Calculated properties

compound	case	theory	remark	Ea for permeation (highest transition state on the easiest route through the glass vs. the free gas) [eV]	percolation barrier for diffusion through the glass, measured from the deepest site [eV]
densified amorphous SiO2	one CH4 molecule, at one cell's bottleneck, in a ring of 9 Si and 9 O atoms, centred 2.17 Å from the nearest atom of the undisturbed glass, closest contact H to O 2.05 Å	r2SCAN on r2SCAN+rVV10 geometries	not checked against measurements; the glass is a bond-switching model	2.93	2.49